DFT results

crystal  case  theory  remark  result
initially bare 4H-SiC(11-20), after adsorbing 14.9 F per nm²  reaction F(g) → F(surface), 1.07 nm² cell  HSE06//r²SCAN+rVV10  r2SCAN+rVV10 missed its lab check on metals; a rebuilt layer, which a real surface needn't reach  mean energy change of the reaction on going from zero to this coverage -5.05 eV
initially unpassivated, dimerized silicon (100) in the buckled p(2×2) structure, after adsorbing 1.7 sulfur atoms per nm²  reaction 1/2 S2(g) → S(surface), 1.18 nm² cell  rev-vdW-DF2//r²SCAN+rVV10  r2SCAN+rVV10 missed its lab check on metals  mean energy change of the reaction on going from zero to this coverage -2.34 eV; interval-averaged reaction energy (coverage from 0.8/nm² to the current coverage) -2.34 eV
GaN(0001) with 75% of the surface Ga atoms terminated by NH$_2$ and 25% by NH$_3$, after replacement of 1.0 NH$_2$/nm² with Cl  reaction NH2(surface) + 1/2 Cl2(g) → Cl(surface) + 1/2 N2(g) + H2(g), 1.05 nm² cell  r²SCAN+rVV10  not checked against measurements; the polar slab has an unscreened field  mean energy change of the reaction on going from zero to this coverage -1.30 eV
Br/Rh(111) with 16.1 Br atoms nm⁻² adsorbed on the originally clean surface  reaction HBr(g) → Br(surface) + 1/2 H2(g), 0.75 nm² cell  rev-vdW-DF2//r²SCAN+rVV10  r2SCAN+rVV10 missed its lab check; a rebuilt layer, which a real surface needn't reach; r2SCAN+rVV10's magnetism here may be an artefact  mean energy change of the reaction on going from zero to this coverage -0.63 eV
initially bare Nb(110), after adsorbing 1.1 S per nm²  reaction S(g) → S(surface), 0.92 nm² cell  RPBE//r²SCAN+rVV10  r2SCAN+rVV10 missed its lab check  mean energy change of the reaction on going from zero to this coverage -6.05 eV
Ge(100)-(2×1) passivated with one H per dimer atom (two per dimer) at an adsorbed HF coverage of 1.6 per nm²  reaction HF(g) → HF(surface, split or whole), 1.28 nm² cell  r²SCAN+rVV10  this method missed its lab check on metals; a rebuilt layer, which a real surface needn't reach  mean energy change of the reaction on going from zero to this coverage -0.55 eV; interval-averaged reaction energy (coverage from 0.8/nm² to the current coverage) -0.72 eV
Ir(111)-O(2×2) at θ_O = 1/4 ML in fcc sites, after 7.9 nm⁻² of F adsorb  reaction 1/2 F2(g) → F(surface), 1.02 nm² cell  RPBE//r²SCAN+rVV10  r2SCAN+rVV10 missed its lab check; a rebuilt layer, which a real surface needn't reach  mean energy change of the reaction on going from zero to this coverage -1.91 eV; interval-averaged reaction energy (coverage from 3.9/nm² to the current coverage) -1.65 eV
F/Ag(111) with 3.5 F atoms nm⁻² adsorbed on the originally clean surface  reaction HF(g) → F(surface) + 1/2 H2(g), 0.86 nm² cell  r²SCAN+rVV10  this method missed its lab check  mean energy change of the reaction on going from zero to this coverage -0.08 eV
initially bare GaAs(110), after adsorbing 11.8 F per nm²  reaction F(g) → F(surface), 1.35 nm² cell  HSE06//r²SCAN+rVV10  r2SCAN+rVV10 missed its lab check on metals; a rebuilt layer, which a real surface needn't reach  mean energy change of the reaction on going from zero to this coverage -4.11 eV
I adsorbed on clean ZrN(100), coverage 4.8 nm⁻²  reaction I(g) → I(surface), 0.84 nm² cell  rev-vdW-DF2//r²SCAN+rVV10  not checked against measurements  mean energy change of the reaction on going from zero to this coverage -3.29 eV